Within DFT-PBEsol, RbIn3I4 (Cmmm) is found to have a G_VRH of 6.22 GPa, an E_VRH of 16.54 GPa, a Poisson's ratio from the Hill-averaged bulk and shear moduli of 0.329, a vL (polycrystal) of 2.288 km/s and an aggregate shear-wave velocity VS of 1.156 km/s.
Within PET-OMAD-S (machine-learned potential), BaCd2 (Cmmm) (lattice parameters set to BaAg2 values) is found to have a G_VRH of 8.86 GPa, an E_VRH of 24.53 GPa, a Poisson's ratio from the Hill-averaged bulk and shear moduli of 0.385, a vL (polycrystal) of 2.587 km/s, an aggregate shear-wave velocity VS of 1.120 km/s and a ΘD (elastic) of 123.5 K.
Within PET-OMAD-S (machine-learned potential), AgInSb (R3m) is found to have a G_VRH of 6.01 GPa, an E_VRH of 17.42 GPa, an elastic constant C11 of 60.85 GPa, an elastic constant C12 of 50.51 GPa, an elastic constant C13 of 62.91 GPa and an elastic constant C33 of 87.04 GPa.
Within PET-OMat-S (machine-learned potential), Ti8NiZn3 (P4/mmm) is found to have a G_VRH of 51.01 GPa, an E_VRH of 132.6 GPa, an elastic constant C11 of 173.2 GPa, an elastic constant C12 of 62.69 GPa, an elastic constant C13 of 96.72 GPa and an elastic constant C33 of 132.5 GPa.
Within PET-OMat-S (machine-learned potential), Pt2ZnPb2 (P-3m1) is found to have a G_VRH of 15.09 GPa, an E_VRH of 41.19 GPa, an elastic constant C11 of 108.8 GPa, an elastic constant C12 of 60.06 GPa, an elastic constant C13 of 40.23 GPa and an elastic constant C33 of 41.54 GPa.
Within PET-MAD-S 1.6+D3(BJ) (machine-learned potential), Mg2Cd3SSe4 (Imm2) is found to have a G_VRH of 15.97 GPa, an E_VRH of 43.48 GPa, a Poisson's ratio from the Hill-averaged bulk and shear moduli of 0.362, a vL (polycrystal) of 4.011 km/s, an aggregate shear-wave velocity VS of 1.867 km/s and a ΘD (elastic) of 209.7 K.
CdHg4S2Se3 (Imm2) was studied in PET-MAD-S 1.6 (machine-learned potential), where its G_VRH equals 13.09 GPa, its E_VRH equals 36.08 GPa, its Poisson's ratio from the Hill-averaged bulk and shear moduli equals 0.378, its vL (polycrystal) equals 3.048 km/s, its aggregate shear-wave velocity VS equals 1.350 km/s and its ΘD (elastic) equals 149.2 K.
Au2AgCu2In2 (C2/m) was studied in PET-OMAD-S (machine-learned potential), where its G_VRH equals 20.84 GPa, its E_VRH equals 58.23 GPa, its Poisson's ratio from the Hill-averaged bulk and shear moduli equals 0.397, its vL (polycrystal) equals 3.158 km/s, its aggregate shear-wave velocity VS equals 1.304 km/s and its ΘD (elastic) equals 172.1 K.